Computed values

Al5 Co2 Ni2 Rh1 in P4/mmm | PBEsol+SOC | magnetic moment per atom: 0.03 Bohr magnetons per atom
Ru5Rh4Pt in Pm | DFT-PBEsol | near-Fermi-level density of states (DOS, window half-width ≈ 0.4 eV): 1.156 states/eV per atom